First-principles data

1. NaAlSi₇P₂ (R3m, No. 160): HSE06 density 2.27 g/cm³, energy above competing phases 76 meV/atom
2. Zr₃SnO₈ (Pc, No. 7): HSE06 net moment 0.00 μB/atom
3. Ni₁₁O₁₂ (P3̄m1, No. 164), double counting: fixed, bands: r2scan, kelvin: 600: r2SCAN+DMFT at 600 K with a fixed double counting resistivity's change with a tenth of the assumed scattering rate 6 %, paramagnet's electronic thermal conductivity at 600 K by DMFT 2.5 W/(m K)
4. TiSnO₄ (P4̄2₁m, No. 113): HSE06 calculated band gap 3.53 eV
5. ZrTe (213̄1) (P6̄m2, No. 187): r2SCAN+rVV10 surface energy 1.19 J/m2
6. ordered Sn₀.₇₅Ge₀.₂₅Se (Pm, No. 6), temperature: 900, bands: hse06, carriers: electrons, doping: 19: strained cells' stresses (r2SCAN+rVV10) longitudinal modulus, as AMSET was given it 57 GPa
7. CaCu7O8 (P42/m): r2SCAN+U volume 10.4 Å³/atom
8. Tb₂Ni₂O₇ (Fd3̄m, No. 227): r2SCAN+U density 7.61 g/cm³, energy above competing phases 90 meV/atom